Calculated properties

Crystal & Symmetry & Method & Result \\
\hline
K5PPo & P4/mmm & r2SCAN+rVV10 shifted to the HSE06 gap & static index of refraction (electronic only) 2.32; electronic contribution to the dielectric constant 5.37; n(589 nm) 2.60; Δn(λ → ∞) 0.031; optical anisotropy Δn (589 nm) 0.175; direct absorption edge (α = 1 μm⁻¹) 0.93 eV \\
BaCoLi$_2$O$_4$ & I$\bar{4}$2m & r2SCAN+U shifted to the HSE06 gap & static index of refraction (electronic only) 2.03; electronic contribution to the dielectric constant 4.10; n(589 nm) 2.15; Δn(λ → ∞) 0.023; optical anisotropy Δn (589 nm) 0.009; Abbe coefficient 9.0 \\
H$_7$Li$_3$Tc & P1 & r2SCAN shifted to the HSE06 gap & static index of refraction (electronic only) 2.16; electronic contribution to the dielectric constant 4.64; n(589 nm) 2.48; Δn(λ → ∞) 0.153; optical anisotropy Δn (589 nm) 0.371; direct absorption edge (α = 1 μm⁻¹) 2.11 eV \\
AsBaCs & Pnma & r2SCAN+rVV10 shifted to the HSE06 gap & static index of refraction (electronic only) 2.60; electronic contribution to the dielectric constant 6.76; n(589 nm) 3.17; Δn(λ → ∞) 0.071; optical anisotropy Δn (589 nm) 0.252; direct absorption edge (α = 1 μm⁻¹) 2.16 eV \\
I$_6$In$_2$RbTb & R3 & r2SCAN+rVV10 shifted to the HSE06 gap & static index of refraction (electronic only) 2.12; electronic contribution to the dielectric constant 4.51; n(589 nm) 2.27; Δn(λ → ∞) 0.052; optical anisotropy Δn (589 nm) 0.079; Abbe coefficient 9.5 \\
As$_2$LaLi$_2$Na & P$\bar{3}$m1 & r2SCAN shifted to the HSE06 gap & static index of refraction (electronic only) 3.08; electronic contribution to the dielectric constant 9.51; n(589 nm) 3.94; Δn(λ → ∞) 0.006; optical anisotropy Δn (589 nm) 0.243; direct absorption edge (α = 1 μm⁻¹) 1.64 eV \\
Br$_6$CsPu & R$\bar{3}$m & r2SCAN+rVV10 shifted to the HSE06 gap & static index of refraction (electronic only) 2.21; electronic contribution to the dielectric constant 4.86; n(589 nm) 2.42; Δn(λ → ∞) 0.079; optical anisotropy Δn (589 nm) 0.673; direct absorption edge (α = 1 μm⁻¹) 1.25 eV \\
C$_{10}$H$_{16}$N$_4$O$_5$ & C2/c & r2SCAN+rVV10 shifted to the HSE06 gap & static index of refraction (electronic only) 1.63; electronic contribution to the dielectric constant 2.66; n(589 nm) 1.65; Δn(λ → ∞) 0.197; optical anisotropy Δn (589 nm) 0.211; Abbe coefficient 40 \\